Computed values

formula	case	theory	remark	¹⁷O NMR quadrupolar coupling parameter C_Q [MHz]	electric field gradient asymmetry parameter
amorphous InGaZnO4 of low density (5.24 g/cm³)	O atom (bonded to 1 In, 1 Ga and 1 Zn; 2.90 Å from the defect) at an O vacancy holding one H (charge -1; as H on metal; the missing O was bonded to 2 In, 1 Ga and 1 Zn; nearest metals Zn at 1.8 Å, Ga at 1.9 Å, In at 2.0 Å, In at 2.6 Å and In at 3.8 Å)	r2SCAN	such values missed their lab check; a learned potential made the glass; it may ionize in a larger cell; metals trap two of the electrons, and in HSE06 such forms are almost never as stable as charge +1	5.24	0.36